{"compound": "superlattice of alternating (001) layers of perovskite SrTiO3 and LaScO3", "system": "stacking 1/1, all stresses relaxed, Pc structure, pc axes, a no longer than b", "method": "DFT-PBEsol", "remark": "the same calculation in PBEsol on the r2SCAN+rVV10 structure missed its lab check", "optical dielectric constant along the a axis": 5.34, "high-frequency dielectric constant along b": 5.34, "ε^∞_cc": 5.36}
{"compound": "perovskite CaTiO3 with 1 La for Ca and 1 Na for Ca in 8 formula units", "system": "lowest arrangement found, stress-free, space group Pm, pseudocubic axes a ≤ b ≤ c", "method": "DFT-PBEsol", "remark": "the same calculation in PBEsol on the r2SCAN+rVV10 structure missed its lab check", "optical dielectric constant along the a axis": 6.25, "high-frequency dielectric constant along b": 6.12, "ε^∞_cc": 6.08}
{"compound": "anatase TiO2 with 2 Al for Ti and 1 O vacancy in 32 formula units", "system": "lowest arrangement found, stress-free, space group C2/m, the ideal anatase cell's axes a ≤ b", "method": "DFT-PBEsol", "remark": "the same calculation in PBEsol on the r2SCAN+rVV10 structure missed its lab check", "optical dielectric constant along the a axis": 6.46, "high-frequency dielectric constant along b": 6.33, "ε^∞_cc": 5.97}
{"compound": "Ruddlesden-Popper phase Ca4Hf3O10", "system": "epitaxial (001) film at 0% misfit strain, P21/c symmetry, axes referred to the undistorted Ruddlesden-Popper cell, a ≤ b", "method": "DFT-PBEsol", "remark": "the same calculation in PBEsol on the r2SCAN+rVV10 structure missed its lab check; the Ruddlesden-Popper cell can't hold tilts that may lower it", "optical dielectric constant along the a axis": 4.27, "high-frequency dielectric constant along b": 4.27, "ε^∞_cc": 4.21}
{"compound": "periodically repeated stack of (001)-oriented TiO2 and SiO2 layers on a common anatase lattice", "system": "2/1 cation-plane stacking, zero stress, C2/c, ideal anatase axes a ≤ b", "method": "DFT-PBEsol", "remark": "the same calculation in PBEsol on the r2SCAN+rVV10 structure missed its lab check", "optical dielectric constant along the a axis": 5.50, "high-frequency dielectric constant along b": 5.50, "ε^∞_cc": 5.41}
{"compound": "Ruddlesden-Popper phase Sr4Zr3O10", "system": "epitaxial (001) film at +2% misfit strain, P21/c symmetry, axes referred to the undistorted Ruddlesden-Popper cell, a ≤ b", "method": "DFT-PBEsol", "remark": "the same calculation in PBEsol on the r2SCAN+rVV10 structure missed its lab check; the Ruddlesden-Popper cell can't hold tilts that may lower it", "optical dielectric constant along the a axis": 4.45, "high-frequency dielectric constant along b": 4.45, "ε^∞_cc": 4.40}
{"compound": "coherent, periodic multilayer of rock-salt-type MgO and CaO with layers parallel to (111)", "system": "stress-free R-3m phase, 2/2 cation-plane repeat, referred to the pseudocubic cell with a ≤ b ≤ c", "method": "PBEsol on r2SCAN+rVV10 geometries", "remark": "this method missed its lab check", "optical dielectric constant along the a axis": 3.66, "high-frequency dielectric constant along b": 3.66, "ε^∞_cc": 3.66}
{"compound": "TiO2 (anatase, 16 f.u.) with Lu on 1 of the Ti sites and 1 H in interstitial positions", "system": "most stable configuration found, fully relaxed, Pm symmetry, ideal anatase axes, a ≤ b", "method": "DFT (LDA)", "remark": "the same calculation in PBEsol on the r2SCAN+rVV10 structure missed its lab check", "optical dielectric constant along the a axis": 6.63, "high-frequency dielectric constant along b": 6.43, "ε^∞_cc": 5.98}
{"compound": "(100)-oriented TiO2/ZrO2 superlattice in the rutile structure", "system": "7/1 cation-layer stacking, stress-free, P2 symmetry, ideal rutile axes", "method": "DFT-PBEsol", "remark": "the same calculation in PBEsol on the r2SCAN+rVV10 structure missed its lab check; the rutile cell can't hold a distortion that may lower it", "optical dielectric constant along the a axis": 6.93, "high-frequency dielectric constant along b": 6.97, "ε^∞_cc": 7.97}
{"compound": "V/Li co-substituted anatase TiO2 with 3 V and 1 Li on the Ti sublattice per 16 f.u.", "system": "energetically preferred among sampled configurations, mechanically free, P1 structure, axes a ≤ b of the anatase parent cell", "method": "PBEsol on r2SCAN+rVV10 geometries", "remark": "this method missed its lab check", "optical dielectric constant along the a axis": 6.77, "high-frequency dielectric constant along b": 6.58, "ε^∞_cc": 6.23}
{"compound": "Sn-alloyed RP Sr5Ti4O13 (1 Ti → Sn per 2 f.u.)", "system": "zero-stress geometry, space group P1, axes taken from the ideal Ruddlesden-Popper cell, a ≤ b", "method": "DFT-PBEsol", "remark": "the same calculation in PBEsol on the r2SCAN+rVV10 structure missed its lab check", "optical dielectric constant along the a axis": 5.55, "high-frequency dielectric constant along b": 5.55, "ε^∞_cc": 5.39}
{"compound": "8-formula-unit SrTiO3 perovskite supercell with 6 Pb substituted for Sr", "system": "unstressed P4mm structure, one quasi-random configuration, a ≤ b ≤ c in pseudocubic notation", "method": "DFT (LDA)", "remark": "the same calculation in PBEsol on the r2SCAN+rVV10 structure missed its lab check", "optical dielectric constant along the a axis": 7.32, "high-frequency dielectric constant along b": 7.32, "ε^∞_cc": 6.80}
{"compound": "periodically repeated stack of (100)-oriented TiO2 and SnO2 layers on a common anatase lattice", "system": "3 and 1 cation planes in turn, stress-free, space group Pmma, the ideal anatase cell's axes", "method": "DFT-PBEsol", "remark": "the same calculation in PBEsol on the r2SCAN+rVV10 structure missed its lab check", "optical dielectric constant along the a axis": 6.08, "high-frequency dielectric constant along b": 5.76, "ε^∞_cc": 5.60}
{"compound": "(101)-oriented TiO2/GeO2 superlattice in the rutile structure", "system": "m = 2 and n = 2 cation layers, stress σ = 0, SG P21/c, parent rutile basis", "method": "DFT-PBEsol", "remark": "the same calculation in PBEsol on the r2SCAN+rVV10 structure missed its lab check", "optical dielectric constant along the a axis": 5.49, "high-frequency dielectric constant along b": 5.65, "ε^∞_cc": 6.28}
{"compound": "gallium-substituted rock-salt MgO with 2 Mg vacancies, 4 Ga for Mg per 16 formula units", "system": "minimum-energy configuration among those sampled, fully optimized, C2/m symmetry, a ≤ b ≤ c in pseudocubic notation", "method": "DFT-PBEsol", "remark": "the same calculation in PBEsol on the r2SCAN+rVV10 structure missed its lab check", "optical dielectric constant along the a axis": 3.44, "high-frequency dielectric constant along b": 3.46, "ε^∞_cc": 3.55}
{"compound": "perovskite SrZrO3 with 1 In for Zr and 1 Nb for Zr in 8 formula units", "system": "lowest arrangement found, stress-free, space group P-1, pseudocubic axes a ≤ b ≤ c", "method": "DFT (LDA)", "remark": "the same calculation in PBEsol on the r2SCAN+rVV10 structure missed its lab check", "optical dielectric constant along the a axis": 4.68, "high-frequency dielectric constant along b": 4.71, "ε^∞_cc": 4.71}